Simulation summary

[HISS] Si on C's site near the interface of nitrided SiO2 on the polar faces of 4H-SiC, 3.1 Å into the 4H-SiC from interface 2, the C face, (000-1), of 4H-SiC against nitrided SiO2, at a site bonded to 4 Si (remark: one site in one model; not converged with the cell's size; the same calculation in HSE06 missed its lab check): +1/0 CTL referenced to the 4H-SiC VBM = 0.70 eV